{"compound": "planar-constrained hexagonal h-GaN with 25% of the cations replaced by Mg and 25% by Zr", "system": "stress-free, one quasi-random Ga24Mg12Zr12N48 cell", "method": "r2SCAN+rVV10", "remark": "not checked against measurements", "energy relative to the wurtzite phase [meV per formula unit]": 119.4}
{"compound": "Ru(0001)-p(2×2)-O (θ = 1/4, hcp sites)", "system": "surface O atom (bonded to 3 Ru, and to Ta of the adsorbate; 0.1 Å above the adsorbate-free surface's top heavy atom) beside intact adsorbed TaF5, coverage 0.99 per nm²", "method": "r2SCAN ΔSCF on r2SCAN+rVV10 geometries", "remark": "its lab check passed, but had no case like this", "oxygen 1s electron binding energy below the Fermi level after calibration against a single experimental peak [eV]": 530.62}
{"compound": "gaseous HfCp2(NH2)2⁺", "system": "doublet, cation of: diamidobis(cyclopentadienyl)hafnium", "method": "ωB97X-D3(BJ)", "Hf partial atomic charge (Hirshfeld) [e]": 0.59, "sum of Hirshfeld atomic charges over each C5H5 ligand [e]": 0.14, "Hirshfeld partial charge of each amido group [e]": 0.06, "Hirshfeld Nα − Nβ for the Hf atom": -0.04, "Hirshfeld spin population on each cyclopentadienyl ligand": 0.01, "Hirshfeld spin population ρs of each NH₂ ligand": 0.52}
{"compound": "the gas-phase protolysis Rh(CH2CHCH2)(CO)2 + N2H4 → Rh(NH2NH)(CO)2 + CH3CHCH2", "method": "r2SCAN-D4//ωB97X-D3(BJ)", "remark": "the same calculation in ωB97M-V missed its lab check on activation energies", "activation enthalpy at 298 K relative to the separated reactants on the singlet surface [kJ mol⁻¹]": 36.6}
{"compound": "the reaction CHCC* → CH* + C2* on Al/Ni-terminated NiAl(110)", "method": "harmonic transition-state theory on RPBE//rev-vdW-DF2", "log₁₀ of the forward rate constant kf (s⁻¹) at 200 °C": -1.0, "log₁₀ of the forward rate constant kf (s⁻¹) at 300 °C": 1.4, "log₁₀ of the forward rate constant kf (s⁻¹) at 400 °C": 3.1, "log10 of the reverse rate constant in s⁻¹ at 300 °C, per site at unit coverages": 2.4}
{"compound": "TiSi2", "space_group": "Fddd", "system": "F in an interstitial position, most stable site with zero-point energy, F next to 2 Si and 1 Ti, F taken from F2 gas", "method": "r²SCAN", "remark": "not checked against measurements", "E_sol (with ZPE) [eV]": -0.15}
{"compound": "freestanding (11-20)-oriented α-Al2O3 (corundum structure, R-3c) film 6 cation layers thick", "system": "indexed on a 4.8 × 4.8 × 13.0 Å cell, with 2 NH3 taken up on each face per 36 Å² cell", "method": "one-shot HSE06 on r2SCAN+rVV10 orbitals and geometries", "remark": "not checked against measurements; sensitive to the arrangement of H; the k-mesh can miss a band edge", "IP (average of both sides) [eV]": 5.78}
{"compound": "gas-phase bond fission of SiCl3I yielding SiCl3 + I", "method": "r2SCAN-D4//ωB97X-D3(BJ)", "remark": "not checked against measurements", "bond dissociation energy D_0 [eV]": 2.96}
{"compound": "amorphous gallium zinc oxide with an atomic Ga:Zn ratio of 1:5", "system": "Zn atom (bonded to 4 O; 3.64 Å from the defect) at interstitial H (charge -1; as H on metal; nearest metals Zn at 1.6 Å, Zn at 1.7 Å, Zn at 3.2 Å, Zn at 3.2 Å and Zn at 3.2 Å)", "method": "LAK on r2SCAN geometries", "remark": "such values missed their lab check; a learned potential made the glass; usually not the lowest form at this charge", "C_Q (e²qQ/h) of ⁶⁷Zn [MHz]": -20.3}
{"compound": "initially bare wurtzite ZnO(10-10), after adsorbing 6.0 HBr per nm²", "system": "1.34 nm² cell", "method": "r2SCAN+rVV10", "remark": "a rebuilt layer, which a real surface needn't reach; from a provisional projection", "initial mean ICOHP of intact Zn–O backbonds, surface Zn later bonded to 1 added Br [eV]": -2.41, "post-modification mean ICOHP of surviving back bonds to O at surface Zn bonded to 1 added Br [eV]": -1.78}
{"compound": "Al(N(CH3)2)2F/CoAl(110) (Al/Co termination)", "method": "optB88-vdW//rev-vdW-DF2", "remark": "the same calculation in rev-vdW-DF2 missed its lab check on binding energies", "harmonic Gibbs free energy of adsorption at 10 Pa and 200 °C [eV]": -1.16, "harmonic Gibbs free energy of adsorption at 10 Pa and 300 °C [eV]": -0.84, "harmonic Gibbs free energy of adsorption at 10 Pa and 400 °C [eV]": -0.53}
{"compound": "a-HfO2 with a surface OH coverage of 6.7 per nm²", "system": "reaction O-H* + Hf(MeCp)2Me(OMe) → O-Hf(MeCp)2(OMe)* + CH4 (Hf(MeCp)2Me(OMe) = methoxo(methyl)bis(methylcyclopentadienyl)hafnium) at a full inhibitor layer of bis(dimethylamino)dimethylsilane (bound by SiMe2(NMe2)2 + H* → SiC4H12N* + C2H7N; 1.7 per nm²), 1.19 nm² cell, gas at 10 Pa", "method": "transition-state theory on ωB97M-V//r2SCAN+rVV10", "remark": "not checked against measurements; a surface atom is drawn up, over an unknown barrier; an unconfirmed saddle; one patch of a glass that a learned potential made; the separated products may be too high; with estimated vibrations", "log10 of the net rate per site in s⁻¹ at 150 °C, ignoring competing reactions": -21.2, "log10 of the net rate per site in s⁻¹ at 250 °C, ignoring competing reactions": -18.1, "log10 of the net rate per site in s⁻¹ at 350 °C, ignoring competing reactions": -16.0}
{"compound": "GaS monolayer, free-standing, with one top-side S point vacancy and one Cr atom", "method": "r2SCAN+rVV10", "remark": "not checked against measurements", "through-sheet diffusion barrier from the deepest site [eV]": 3.26}
{"compound": "single Al adatom on the fcc Al (311) surface", "system": "ideal cut", "method": "GGA-PBEsol", "remark": "the same calculation in r2SCAN missed its lab check; a lower path may exist; no saddle was resolved above the path's highest minimum; the saddle point is unconfirmed", "migration barrier across [0-11] [eV]": 0.75, "activation energy for diffusion perpendicular to [0-11] (sum of formation and migration energies) [eV]": 0.98}
{"compound": "OH-terminated amorphous InGaZnO4 (6.9 OH nm⁻²)", "system": "band of the bend of OH bonded to In and Zn (the higher in wavenumber of 2 such; one mode per cell), 1.2 nm² cell", "method": "GGA-PBEsol", "remark": "such values missed their lab check in r2SCAN+rVV10; one small patch, and a learned potential made the glass", "harmonic vibrational frequency [1/cm]": 898}
{"compound": "gaseous FeI2(CO)3", "system": "name: tricarbonyldiiodoiron", "method": "B2GP-PLYP-D3(BJ)//ωB97X-D3(BJ)", "remark": "not checked against measurements; a ground state's spin is unsure; probably a little low, as the bonds to iodine come out too short", "VEA [eV]": 3.11}
{"compound": "W + Pb system (two neutral atoms in free space)", "system": "lowest electronic state found, relative to the separate atoms", "method": "scalar-relativistic Hartree-Fock", "remark": "not checked against measurements", "interatomic potential energy U(r) at r = 1 Å [eV]": 355.0, "interatomic potential energy U(r) at r = 1.1 Å [eV]": 230.0}
{"compound": "amorphous-phase In2O3", "system": "O atom (bonded to 4 In; 3.14 Å from the defect) at interstitial H (charge +1; as a hydroxyl; nearest metals In at 2.5 Å, In at 2.5 Å, In at 2.6 Å, In at 2.7 Å and In at 2.8 Å)", "method": "r²SCAN", "remark": "such values missed their lab check; a learned potential made the glass", "electric quadrupole coupling constant C_Q of the O-17 nucleus [MHz]": 1.85, "EFG asymmetry parameter η": 0.64}
{"compound": "(001)-oriented polar orthorhombic HfO2 (space group Pca2_1) between short-circuited (0001)-oriented titanium electrodes", "system": "8 cation planes thick, hcp Ti strained to fit the film, abrupt single-domain model, polarization counted from cubic fluorite", "method": "r2SCAN+rVV10", "remark": "not checked against measurements", "electric field across the film thickness (negative when opposing the polarisation) [MV/cm]": -2.0}
{"compound": "AlH2(N(CH3)2) adsorbed on Al-terminated θ-CuAl2(001)", "method": "RPBE//rev-vdW-DF2", "remark": "the same calculation in rev-vdW-DF2 missed its lab check on binding energies; some starts fell apart, so it may be short-lived", "harmonic Gibbs free energy of adsorption at 10 Pa and 200 °C [eV]": -0.02, "harmonic Gibbs free energy of adsorption at 10 Pa and 300 °C [eV]": 0.26, "harmonic Gibbs free energy of adsorption at 10 Pa and 400 °C [eV]": 0.54}
{"compound": "TiSi", "space_group": "Pnma", "system": "free-standing 0.75 nm thick (001) film, 12 atomic layers, both faces Si/Ti-terminated and cut 1.13 Å above the next Si/Ti layer, 300 K, current along [100]", "method": "PBEsol on rescaled r2SCAN geometries", "remark": "not checked against measurements", "width-normalized ballistic conductance [G₀/nm]": 3.03, "ballistic conductance per unit cross-sectional area [×10¹⁵ S/m²]": 0.315, "ballistic conductance per unit area normalised by its bulk value": 1.24, "electrical conductivity normalized to the bulk value for the same constant relaxation time": 0.649}
{"compound": "GaN(10-10) with NH2 on every surface Ga and H on every surface N, one per atom", "system": "reaction N-H* + SiMe3(NMe2) → N-SiMe3* + HNMe2 (first ligand exchange), 0.99 nm² cell", "method": "HSE06-D3(BJ)//r2SCAN+rVV10", "remark": "not checked against measurements", "reactant adsorption energy (negative if bound) [eV]": -0.65, "energy of reaction between isolated reactants and isolated products [eV]": -0.37, "E(adsorbed products) − E(separated reactants), before desorption [eV]": -0.80, "desorption energy of the gas-phase product [eV]": 0.43}
{"compound": "fluorite-type CoSi2", "space_group": "Fm-3m", "system": "Co-site Ti", "method": "GGA-PBEsol", "remark": "not checked against measurements", "lowest principal elastic dipole moment (positive sign: defect expands the lattice) [eV]": 0.5, "intermediate principal elastic dipole component (sign convention: positive = expansive) [eV]": 18.3, "largest principal value of the elastic dipole tensor (positive for lattice expansion) [eV]": 18.3}
{"compound": "bond scission of adsorbed N2H4 that gives NH2NH* and H* on iridium (211)", "method": "rev-vdW-DF2", "N-H separation at the saddle point for the dissociating bond [Å]": 1.50, "ν_imag of the transition state (magnitude, slab frozen) [1/cm]": 1016, "Bader charge on the adsorbate in the transition state (net) [e]": 0.06, "ZPE(TS) − ZPE(reactant state) [eV]": -0.22}